Formula; Case; Method; Remark; Result
amorphous mixed oxide of indium, gallium and zinc in the atomic proportions 1:4:1; "Ga atom (bonded to 5 O; 3.39 Å from the defect) at interstitial H (charge +1; as a hydroxyl; nearest metals Ga at 2.3 Å, In at 2.8 Å, Ga at 3.0 Å, Zn at 3.1 Å and Ga at 3.2 Å)"; HSE06 on r2SCAN geometries; "such values missed their lab check; a learned potential made the glass; includes a lasting rearrangement of the glass"; NQCC C_Q for Ga-71 -8.9 MHz
otherwise H-passivated Si(001)-(2×1) surface; band of the rock of GeH3 bonded to Ge (2 modes per cell) at the reacting site after the step Ge2H6(g) → Ge2H5* + H* (at the two atoms of one dimer (bare Si and bare Ge)), slab model with a cell area of 2.4 nm²; r2SCAN+rVV10; the product may have lower forms; "lowest harmonic normal-mode frequency within the band 453 cm⁻¹; maximum harmonic wavenumber among the band's modes 470 cm⁻¹; harmonic vibrational frequency for an electric field normal to the surface 470 cm⁻¹; harmonic IR band position for light polarized parallel to the surface 456 cm⁻¹"
w-aluminum nitride; chromium-for-aluminum substitution, total magnetic moment 2 μB for q = +1 and 3 μB for q = 0; HISS; such values missed their lab check; "vertical luminescence energy for conduction-band electron capture, initial defect charge +1 3.02 eV; vertical excitation energy from the defect level to the CBM, initial charge state 0 4.99 eV; vertical photoluminescence energy for hole capture at charge 0 1.63 eV; vertical photoionisation energy for hole release from charge state +1 3.60 eV"
Sr-Sn codoped zincblende AlN with 12.5% and 12.5% of the cations replaced, respectively; fully relaxed, single Al36Sr6Sn6N48 SQS; LDA; the same calculation in HSE06 missed its lab check; calculated E_g (counting any defect levels) 1.19 eV